compound; space group; functional; result
WMoTa2N4; Amm2; rMS-RPBEl; "density of states within about 0.4 eV of the Fermi level 0.392 states/eV per atom; energy of mixing from Mo3WN4 and Ta3WN4 in the P-6m2 structure -1.345 meV/atom"
Fe2SiGe; P4/mmm; r²SCAN; "density of states within about 0.4 eV of the Fermi level 0.378 states/eV per atom; highest zone-centre vibration of the computed cell 357.0 cm⁻¹; energy of mixing from FeSi and FeGe in the Pm-3m structure 44.67 meV/atom"
NiCoFe2; F222; vdW-DF-cx; "density of states within about 0.4 eV of the Fermi level 1.090 states/eV per atom; spin polarisation near the Fermi level -26.93 %; largest spin moment on one atom 2.560 μB"
Pb2GeSn; R-3m; r²SCAN+rVV10; density of states within about 0.4 eV of the Fermi level 0.194 states/eV per atom